c-In₂O₃, Mg-Mg pair (MgIn–MgIn), charge state -1, total spin 1/2, In sites with CN = 6 (avg. In–O 2.18 Å) and CN = 6 (avg. 2.19 Å), point group ≈ C1; hybrid DFT (HSE06) (remark: this charge is never the stable one); N↑ − N↓ summed over all In atoms: -0.01 electrons; N↑ − N↓ summed over all Mg atoms: -0.01 electrons; N↑ − N↓ summed over all O atoms: 1.02 electrons